the gas-phase dissociative ionization e⁻ + MoCl4(PMe3) → MoCl3(PMe3) + Cl⁺ + 2 e⁻ was studied in r2SCAN-D4//ωB97X-D3(BJ) (remark: not checked against measurements; a ground state's spin is unsure), where its thermochemical threshold Eth(0 K) equals 16.55 eV.

The bound vacancy–fluorine pair in Ir in Fm3̄m, No. 225 (vacancy creation plus F insertion beside 9 Ir, HF dissociating to supply F and give off H₂) was studied in RPBE on rescaled r2SCAN geometries (remark: not checked against measurements), where its solution energy without ZPE correction equals 4.71 eV and its dissolution energy with r2SCAN zero-point correction equals 4.64 eV.

Within transition-state theory on rev-vdW-DF2//r2SCAN+rVV10, the etch step (*Si)GeF3 + HF(g) → *SiH + GeF4(g) (HF breaking the last Ge-Si back bond; once the site has reacted with 2 F2; Ge in place of the reacting Si atom) on Si(100)-(2×1), with one F on each dimer atom (1.18 nm² cell) (remark: r2SCAN+rVV10 missed its lab check on barriers) is found to have a log10 of the gas-surface reaction rate per open site in s⁻¹ at 1 Torr and 25 °C, gas phase as the initial state of -24.4, a log10 of the gas-surface reaction rate per open site in s⁻¹ at 1 Torr and 250 °C, gas phase as the initial state of -12.7, a log10 of the gas-surface reaction rate per open site in s⁻¹ at 1 Torr and 600 °C, gas phase as the initial state of -6.4, a log10(k/s⁻¹) from the adsorbed state at 25 °C of -19.0, a log10(k/s⁻¹) from the adsorbed state at 250 °C of -5.5 and a log10(k/s⁻¹) from the adsorbed state at 600 °C of 1.7.

the gas-phase reaction RuOF2 → RuF2 + O was studied in a collision-limit estimate on ωB97M-V//PBE0-D3(BJ) with Lindemann falloff (remark: not checked against measurements; a ground state's spin is unsure; spin-orbit coupling is treated only roughly; the products need a change of spin), where its lg(k_upper / s⁻¹) at 300 °C, 100 Pa of N₂ equals -22.5.

Within r2SCAN, wurtzite AlN with B on 8.33% of the cation sites ((0001) film at -3% biaxial strain, one quasi-random Al44B4N48 cell) (remark: not checked against measurements) is found to have a cell parameter a of 2.973 Å and a lattice parameter c of 4.991 Å.

Co(CO)₃(NO) adsorbate on the clean (110) surface of molybdenum (molecular adsorbate, areal density 0.89 nm⁻²) was studied in rev-vdW-DF2, where its length of the shortest adsorbate-to-surface Co-Mo bond equals 2.57 Å.

Within PBEsol (partly with r2SCAN force constants) + T-matrix and Boltzmann transport, In(Si) in zinc-blende Ge₀.₅Si₀.₅ (ordered structure, -1 charge state, defect concentration 1×10²⁰ cm⁻³, electron-phonon scattering neglected) (remark: the same calculation in r2SCAN missed its lab check on dopants that give free carriers; the real, disordered material conducts heat much less well) is found to have a lattice thermal conductivity at 300 K with defect scattering from the mass difference only of 55.7 W/m-K and a phonon thermal conductivity at 300 K with defect-induced force-constant changes but no mass difference of 70.1 W/m-K.

the ZnCl⁺ + H + 2e⁻ channel in electron ionization of gaseous ZnHCl was studied in ωB97M-V//ωB97X-D3(BJ) (remark: not checked against measurements), where its thermochemical threshold Eth(0 K) equals 12.30 eV.